We ran rev-vdW-DF2 on NH3* → NH2* + H* on Mo(110) precovered with 10.7 O/nm² (slab area 1.12 × 10⁻¹⁴ cm² per cell) (remark: this method missed its lab check on clean surfaces' barriers; the layer rearranges into a lower form than its reference; the layer has a lower arrangement that the search missed; the barrier may be too high, as the path starts above the reactants' lowest state) and found that its reverse activation barrier from the separately adsorbed products is 1.50 eV.